DFT results

crystal, space group, case, functional, remark, top optical phonon [cm-1]
CdHfPd2, Fm-3m, -, PBEsol, without LO-TO splitting, 165
CoIr2Cr, "Pmmn, orthorhombic", -, PET-OMat-S (machine-learned potential), without LO-TO splitting, 298
BiCo2AsS2, "P2_1, monoclinic", -, PBEsol, without LO-TO splitting, 382
In2Ta5C3, "R-3m, rhombohedral", -, PET-OMAD-S (machine-learned potential), without LO-TO splitting, 693
Zn3Mg4O7, "R-3m, rhombohedral", -, MACE-MPA-0+D3(BJ) (machine-learned potential), without LO-TO splitting, 576
Cs2GeCl2At2, "I4/mmm, tetragonal", -, PET-MAD-S 1.6 (machine-learned potential), without LO-TO splitting, 135
AgCo7Ta4, "R-3m, rhombohedral", -, PBEsol, without LO-TO splitting, 387
PbPtMgLi, "F-43m, cubic", -, HSE06, without LO-TO splitting, 312
SnAg2Mn, "Fm-3m, cubic", -, PBEsol, without LO-TO splitting, 148
GaCuMgTe3, "Cm, monoclinic", -, PET-OMat-S+D3(BJ) (machine-learned potential), without LO-TO splitting, 273
AlCoRuTa, "Pmmm, orthorhombic", -, PBEsol, without LO-TO splitting, 372
In3Co4Mg, "P4/mmm, tetragonal", -, MACE-MPA-0 (machine-learned potential), without LO-TO splitting, 273
Pd8PtMg3, "R-3m, rhombohedral", -, PET-OMAD-S (machine-learned potential), without LO-TO splitting, 323
V2Pd3, I4/mmm, -, MEAM (force field), without LO-TO splitting, 266
C8H7NO2, P21, at 1 GPa, r2SCAN+D3(BJ), without LO-TO splitting, 3423
Sc2In3BN6, P3m1, -, SevenNet-l3i5 (machine-learned potential), without LO-TO splitting, 623